DFT results

Hg3ZnS4 [P-43m] was studied in r²SCAN, where its lowest optical phonon at the zone centre (negative if imaginary) equals 21.36 cm⁻¹.

Within rVV10, SnPb5S5Te [P3m1, no. 156] (-3% biaxial strain parallel to (11-20), zero out-of-plane strain) is found to have a lowest optical phonon at the zone centre (negative if imaginary) of 25.86 cm⁻¹.

diphosphorus trisulfide [Pnma, no. 62] was studied in PET-OMat-S+D3(BJ) (machine-learned potential), where its lowest optical phonon at the zone centre (negative if imaginary) equals -59.12 cm⁻¹.

Within GGA-PBEsol, Ga4AlAs3Sb2 [R3m] (-2.4% biaxial strain in the (10-10) plane) is found to have a lowest optical phonon at the zone centre (negative if imaginary) of 32.88 cm⁻¹.

Within PBEsol+SOC, MgZrAuPd [F-43m] is found to have a lowest optical phonon at the zone centre (negative if imaginary) of 67.23 cm⁻¹.

Within MACE-MPA-0+D3(BJ) (machine-learned potential), CF5NS2 [P-1, no. 2] (P = 1 GPa) is found to have a lowest optical phonon at the zone centre (negative if imaginary) of 57.07 cm⁻¹.

Within GGA-PBEsol, KFrF2 [R-3m, no. 166] is found to have a lowest optical phonon at the zone centre (negative if imaginary) of 63.16 cm⁻¹, a mean electronic relative permittivity of 2.409, a long-wavelength refractive index (mean over directions) of 1.552 and a birefringence (extraordinary less ordinary index) of -0.037.

Within GGA-PBEsol, Zn3BeSe2Te2 [Pmm2, no. 25] (P = 1.5 GPa) is found to have a lowest optical phonon at the zone centre (negative if imaginary) of 46.15 cm⁻¹, a mean electronic relative permittivity of 7.932 and a long-wavelength refractive index (mean over directions) of 2.816.

InB4NAs4 [R3m] (+1.2% biaxial strain in the (10-10) plane) was studied in r²SCAN, where its lowest optical phonon at the zone centre (negative if imaginary) equals 67.09 cm⁻¹.

B2 ruthenium aluminide [Pm-3m, no. 221] (uniaxially strained by -3% along [111]) was studied in rev-vdW-DF2, where its lowest optical phonon at the zone centre (negative if imaginary) equals 298.5 cm⁻¹.

La2AgAuIn2Ga4 [C2] was studied in GGA-PBEsol, where its lowest optical phonon at the zone centre (negative if imaginary) equals 44.93 cm⁻¹.

Within GGA-PBEsol, PbGe8Si3 [P3m1, no. 156] (under +0.75% shear between [1-100] and [11-20]) is found to have a lowest optical phonon at the zone centre (negative if imaginary) of 29.08 cm⁻¹.

HfCuNi [I4mm] was studied in PET-OMat-S (machine-learned potential), where its lowest optical phonon at the zone centre (negative if imaginary) equals 161.7 cm⁻¹.

ordered Hg0.5Zn0.5Te [I-42d, no. 122] (P = 4.5 GPa) was studied in GGA-PBEsol, where its lowest optical phonon at the zone centre (negative if imaginary) equals 15.42 cm⁻¹.

strontium aluminate [Pnma, no. 62] was studied in HSE, where its lowest optical phonon at the zone centre (negative if imaginary) equals 99.85 cm⁻¹.

dicalcium cuprate [Immm, no. 71] was studied in vdW-DF-cx, where its lowest optical phonon at the zone centre (negative if imaginary) equals 157.0 cm⁻¹.